1. KAgMo6S6 [P-6, hexagonal]: r2SCAN volume per atom 21 Å³ per atom
2. Pd3SeS2 [P42/mmc, tetragonal]: r2SCAN+rVV10 volume per atom 20 Å³ per atom